compound & space group & case & theory & remark & result \\
\hline
gas-phase dissociative ionization e⁻ + InMe2(SMe) → InMe(SMe) + CH3⁺ + 2 e⁻ & - & - & B2GP-PLYP-D3(BJ)//ωB97X-D3(BJ) & not checked against measurements & thermodynamic energy threshold E$_{thr}$ at 0 K 12.36 eV \\
amorphous In-Ga-O with In:Ga = 3:1 & - & O atom (bonded to 4 In; 2.51 Å from the defect) at interstitial H (charge +1; as a hydroxyl; nearest metals In at 2.6 Å, In at 2.7 Å, In at 2.8 Å, In at 2.9 Å and In at 3.0 Å) & LAK on r2SCAN geometries & such values missed their lab check; a learned potential made the glass; includes a lasting rearrangement of the glass & oxygen-17 quadrupolar coupling C_Q 2.33 MHz \\
BMe3 adsorbed on Ru(0001), with a quarter layer of O in hcp hollows (2×2) & - & coverage 0.99 per nm², intact & r2SCAN+rVV10 & not checked against measurements & ΔE$_{ads}$ (negative means binding) -0.81 eV \\
aqueous conversion of [CuF(H2O)2] (T-shaped, singlet) to [CuF(H2O)] (linear, singlet) & - & balancing H2O in the liquid state & PBE0-D3(BJ)/SMD//B3LYP-D4 with no outer waters & not checked against measurements & standard Gibbs energy change at 25 °C -7.1 kJ/mol \\
Si(100)-(2×1), with one H on each dimer atom & - & etch step H2O2(g) → H2O (near the surface, with no covalent bond to it) + O (on a further Si and a further Si), with the surface's Si-Si parted (the first reaction of H2O2 near the Si-Ge back bond of (*Ge)2(*GeH)SiH; Ge in place of three of the site's Si neighbours), 1.18 nm² cell & rev-vdW-DF2//r2SCAN+rVV10 & r2SCAN+rVV10 missed its lab check on barriers; another bond may react more easily & barrier height measured from the adsorbed state 0.57 eV; E$_{TS}$ relative to the separated reactants 0.30 eV; E$_{a}$,rev 4.93 eV; overall energy barrier (largest energy rise from any state to any later state) 0.57 eV \\
cubic yttrium oxide & Ia-3 & oxygen divacancy ($\mathrm{V_{O}}$–$\mathrm{V_{O}}$), charge -1, spin 1/2, about C2 symmetry, nucleus: Y with 6 O at 2.24 to 2.38 Å, 3.95 Å from the atom with the most spin, mean of 2 alike & r2SCAN on HSE06 geometries & - & integrated spin magnetization in the atom's Voronoi volume 0.052 electrons \\
an Al dangling bond (backed by three N) near the interface of Si3N4 on the polar faces of Al0.25Ga0.75N & - & 0.7 Å into the Al0.25Ga0.75N from interface 1, the metal face, (0001), of Al0.25Ga0.75N against Si3N4, total charge 0, reaction: among the atoms of Al-H + HF, a step that breaks Al-H and N-H and forms H-H & hybrid DFT (HSE06) & one path at one site in one model; not checked against measurements & ΔE$_{IS}$ relative to a lone neutral passivated DB and HF gas -0.63 eV; final-state energy relative to the isolated neutral passivated site and gas-phase HF -0.80 eV; reaction energy from isolated reactants to isolated products -1.71 eV \\
addition reaction WOCl$_{4}$ + HI → W(OH)Cl$_{4}$I in the gas phase & - & - & ωB97X-D3(BJ) & - & ΔS‡ (298 K, 1 bar, singlet path, vs. separated reactants) -144.2 J/(mol K); ZPVE term in the enthalpy barrier for the singlet channel with respect to infinitely separated reactants -1.1 kJ/mol \\
a single Al adatom on Cu(100) & - & - & r2SCAN+rVV10 & this method missed its lab check on metal adatoms & ΔE$_{ads}$ from the free atom (negative = exothermic) -3.787 eV \\
OH-terminated amorphous Al$_{2}$O$_{3}$ (7.2 OH nm⁻²) & - & reaction phenol → OPh* + H* (by O-H scission), A = 1.11 nm² per cell & ωB97M-V//r2SCAN+rVV10 & r2SCAN+rVV10 missed its lab check on barriers; a lower path may exist; one patch of a glass that a learned potential made; the slab has a lower form & apparent activation energy relative to the separated reactants -0.44 eV \\
isolated neutral Si–I atom pair & - & ΔE = E$_{pair}$ − ΣE_atom, lowest electronic state identified & scalar-relativistic CCSD(T) & not checked against measurements & V(r = 1 Å) 134.1 eV; V(r = 1.1 Å) 92.02 eV; V(r = 1.2 Å) 63.81 eV; V(r = 1.3 Å) 43.88 eV; V(r = 1.4 Å) 29.47 eV; V(r = 1.5 Å) 19.08 eV \\
zinc blende gallium phosphide & - & C interstitial defect ($\mathrm{C_{i}}$) & r2SCAN with HSE06 band edges & a lower state may be missing & maximum stable charge state 1 e \\